With WC, we obtain for orthorhombic BiInNiCo (Pmn2_1) a near-Fermi-level density of states (DOS, window half-width ≈ 0.4 eV) of 0.841 states/eV per atom.
Calculations on tetragonal CoLaGeP (P4/nmm) with HSE06 yield a near-Fermi-level density of states (DOS, window half-width ≈ 0.4 eV) of 0.298 states/eV per atom.
With vdW-DF3-opt1, we obtain for NiPdAl (P4/nbm) (2 + 2 superlattice) a near-Fermi-level density of states (DOS, window half-width ≈ 0.4 eV) of 0.562 states/eV per atom.
Calculations on tetragonal Co2NiFeZr8 (P42_12) (2 + 2 superlattice) with PBEsol yield a near-Fermi-level density of states (DOS, window half-width ≈ 0.4 eV) of 1.196 states/eV per atom.
With PBEsol, we obtain for orthorhombic AgCuTh2AsPO2 (Pmm2) (1 + 1 superlattice) a near-Fermi-level density of states (DOS, window half-width ≈ 0.4 eV) of 0.046 states/eV per atom.
Calculations on YCoFeSiGe (Pmn21) (2 + 2 superlattice) with r2SCAN-L yield a near-Fermi-level density of states (DOS, window half-width ≈ 0.4 eV) of 0.580 states/eV per atom.
Calculations on orthorhombic Al3Hf2 (Fdd2) with r2SCAN yield a near-Fermi-level density of states (DOS, window half-width ≈ 0.4 eV) of 0.473 states/eV per atom.
With PBEsol, we obtain for orthorhombic NbTaTi6 (Pmm2) (1 + 1 superlattice) a near-Fermi-level density of states (DOS, window half-width ≈ 0.4 eV) of 1.333 states/eV per atom.
With LAK, we obtain for tetragonal RhMn3Ti2Zr2 (P4mm) (2 + 2 superlattice) (remark: doubtful) a near-Fermi-level density of states (DOS, window half-width ≈ 0.4 eV) of 0.801 states/eV per atom, a spin polarization near E_F of -35.53 % and a maximum local spin moment of 3.645 Bohr magnetons.
Calculations on monoclinic Mo3NbTi2 (C2/m) with WC yield a near-Fermi-level density of states (DOS, window half-width ≈ 0.4 eV) of 1.147 states/eV per atom.
Calculations on orthorhombic Ga2PdLaGe (Imm2) with v2-sregTM yield a near-Fermi-level density of states (DOS, window half-width ≈ 0.4 eV) of 0.271 states/eV per atom.
Calculations on orthorhombic Zr2HfN (Cmc2_1) with PBEsol yield a near-Fermi-level density of states (DOS, window half-width ≈ 0.4 eV) of 0.665 states/eV per atom.
Calculations on CdZn2BiSb (P3m1) (3 + 3 superlattice) with HSE06 yield a near-Fermi-level density of states (DOS, window half-width ≈ 0.4 eV) of 0.224 states/eV per atom.
With r2SCAN, we obtain for orthorhombic RuMoSi (Pnma) a near-Fermi-level density of states (DOS, window half-width ≈ 0.4 eV) of 0.729 states/eV per atom.
With N12, we obtain for NiAs-type TiSe (P6_3/mmc) a near-Fermi-level density of states (DOS, window half-width ≈ 0.4 eV) of 0.580 states/eV per atom.
Calculations on trigonal Zn2Sn2TeSSe2 (P3m1) (2 + 2 superlattice) with r2SCAN+rVV10 yield a near-Fermi-level density of states (DOS, window half-width ≈ 0.4 eV) of 0.097 states/eV per atom.